Relaxed structures from a DFT study of HCl adsorbed on Al-terminated γ-TiAl(110) precovered with 11.0 Cl per nm²

They can include metastable forms and reference structures, such as a clean host or a free molecule. Learned potentials proposed many of the starting structures, and made any amorphous part.

A slab (Al48Cl16HTi36), relaxed in rev-vdW-DF2 with the first 48 atoms held:
101
Lattice="12.1905 0 0 -4.0635 11.2331 0 0 0 27.5" pbc="T T F"
Al 0 1.404 6
Al 4.064 1.404 6
Al 8.127 1.404 6
Al 0 4.212 6
Al 4.064 4.212 6
Al 8.127 4.212 6
Al 0 7.021 6
Al 4.064 7.021 6
Al 8.127 7.021 6
Al 0 9.829 6
Al 4.064 9.829 6
Al 8.127 9.829 6
Ti 2.032 0 7.404
Ti 6.095 0 7.404
Ti 10.159 0 7.404
Ti 2.032 2.808 7.404
Ti 6.095 2.808 7.404
Ti 10.159 2.808 7.404
Ti -2.032 5.617 7.404
Ti 2.032 5.617 7.404
Ti 6.095 5.617 7.404
Ti -2.032 8.425 7.404
Ti 2.032 8.425 7.404
Ti 6.095 8.425 7.404
Al 0 1.404 8.808
Al 4.064 1.404 8.808
Al 8.127 1.404 8.808
Al 0 4.212 8.808
Al 4.064 4.212 8.808
Al 8.127 4.212 8.808
Al 0 7.021 8.808
Al 4.064 7.021 8.808
Al 8.127 7.021 8.808
Al 0 9.829 8.808
Al 4.064 9.829 8.808
Al 8.127 9.829 8.808
Ti 2.032 0 10.212
Ti 6.095 0 10.212
Ti 10.159 0 10.212
Ti 2.032 2.808 10.212
Ti 6.095 2.808 10.212
Ti 10.159 2.808 10.212
Ti -2.032 5.617 10.212
Ti 2.032 5.617 10.212
Ti 6.095 5.617 10.212
Ti -2.032 8.425 10.212
Ti 2.032 8.425 10.212
Ti 6.095 8.425 10.212
Al -0.001 1.45 11.622
Al 4.08 1.406 11.615
Al 8.094 4.184 11.581
Al 8.139 7.038 11.58
Al -0.015 9.797 11.63
Al 8.136 9.84 11.62
Al 8.113 1.351 11.651
Al 0.011 4.237 11.653
Al 4.089 4.251 11.661
Al -0.011 7.011 11.714
Al 4.062 7.05 11.669
Al 4.076 9.825 11.673
Ti 10.074 2.801 12.914
Ti 1.993 0.101 12.968
Ti 6.08 2.766 12.987
Ti 2.076 2.881 13.008
Ti 10.026 5.573 13.034
Ti 6.161 5.703 12.989
Ti -2.118 8.402 13.047
Ti 6.144 8.422 12.951
Ti 6.171 11.223 12.971
Ti 2.084 5.666 13.079
Ti 2.02 8.47 13.051
Ti 2.008 11.152 13.086
Al -0.141 9.939 14.31
Al 4.064 1.391 14.412
Al -0.28 4.23 14.378
Al 8.068 4.202 14.397
Al 8.155 7.019 14.403
Al 8.555 9.892 14.6
Al 4.849 4.232 14.738
Al 0.585 1.39 14.918
Cl 10.252 1.525 14.897
Cl 6.194 9.781 14.949
Cl 1.702 7.107 15.004
Cl 2.573 4.214 15.065
Al 6.605 1.903 15.441
Al -1.518 6.396 15.419
Al 5.587 6.775 15.483
Al 2.553 9.596 15.707
Cl -1.064 8.616 15.99
Cl 7.798 0.239 16.441
Cl 0.139 3.128 16.451
Cl 7.939 3.44 16.613
Cl 4.628 1.633 16.736
Cl 7.522 7.273 16.703
Cl 4.238 8.166 16.69
Cl -3.499 11.01 16.683
Cl 5.009 5.025 16.926
Cl -1.593 5.792 17.488
Cl 1.451 9.479 17.558
H 8.685 5.518 19.05
Cl 7.727 5.29 19.896

A slab (Al48Cl15Ti36), relaxed in rev-vdW-DF2 with the first 48 atoms held:
99
Lattice="12.1905 0 0 -4.0635 11.2331 0 0 0 27.5" pbc="T T F"
Al 0 1.404 6
Al 4.064 1.404 6
Al 8.127 1.404 6
Al 0 4.212 6
Al 4.064 4.212 6
Al 8.127 4.212 6
Al 0 7.021 6
Al 4.064 7.021 6
Al 8.127 7.021 6
Al 0 9.829 6
Al 4.064 9.829 6
Al 8.127 9.829 6
Ti 2.032 0 7.404
Ti 6.095 0 7.404
Ti 10.159 0 7.404
Ti 2.032 2.808 7.404
Ti 6.095 2.808 7.404
Ti 10.159 2.808 7.404
Ti -2.032 5.617 7.404
Ti 2.032 5.617 7.404
Ti 6.095 5.617 7.404
Ti -2.032 8.425 7.404
Ti 2.032 8.425 7.404
Ti 6.095 8.425 7.404
Al 0 1.404 8.808
Al 4.064 1.404 8.808
Al 8.127 1.404 8.808
Al 0 4.212 8.808
Al 4.064 4.212 8.808
Al 8.127 4.212 8.808
Al 0 7.021 8.808
Al 4.064 7.021 8.808
Al 8.127 7.021 8.808
Al 0 9.829 8.808
Al 4.064 9.829 8.808
Al 8.127 9.829 8.808
Ti 2.032 0 10.212
Ti 6.095 0 10.212
Ti 10.159 0 10.212
Ti 2.032 2.808 10.212
Ti 6.095 2.808 10.212
Ti 10.159 2.808 10.212
Ti -2.032 5.617 10.212
Ti 2.032 5.617 10.212
Ti 6.095 5.617 10.212
Ti -2.032 8.425 10.212
Ti 2.032 8.425 10.212
Ti 6.095 8.425 10.212
Al -0.002 1.45 11.621
Al 4.08 1.407 11.615
Al 8.094 4.184 11.581
Al 8.139 7.039 11.581
Al -0.015 9.797 11.63
Al 8.136 9.838 11.621
Al 8.113 1.351 11.651
Al 0.01 4.237 11.652
Al 4.09 4.251 11.662
Al -0.011 7.011 11.713
Al 4.062 7.05 11.67
Al 4.077 9.825 11.673
Ti 10.072 2.802 12.916
Ti 1.991 0.101 12.966
Ti 6.082 2.767 12.987
Ti 2.074 2.881 13.007
Ti 10.026 5.573 13.03
Ti 6.161 5.704 12.99
Ti 6.145 8.423 12.952
Ti 2.021 8.47 13.048
Ti 6.172 11.222 12.972
Ti 2.083 5.667 13.079
Ti -2.115 8.4 13.054
Ti 2.01 11.153 13.085
Al -0.136 9.946 14.305
Al 4.065 1.394 14.409
Al -0.279 4.23 14.375
Al 8.068 4.204 14.397
Al 8.156 7.017 14.407
Al 8.556 9.891 14.602
Al 4.847 4.233 14.734
Al 0.589 1.39 14.92
Cl 10.255 1.525 14.897
Cl 1.703 7.109 15.003
Cl 6.197 9.78 14.952
Cl 2.573 4.215 15.062
Al 6.606 1.91 15.442
Al -1.506 6.396 15.416
Al 5.586 6.774 15.48
Al 2.553 9.602 15.706
Cl -1.056 8.627 15.977
Cl 7.8 0.244 16.441
Cl 0.14 3.13 16.449
Cl 7.933 3.449 16.622
Cl 4.628 1.632 16.735
Cl 7.511 7.252 16.711
Cl 4.236 8.169 16.686
Cl -3.495 11.008 16.685
Cl 4.993 5.024 16.93
Cl -1.613 5.798 17.464
Cl 1.454 9.484 17.56
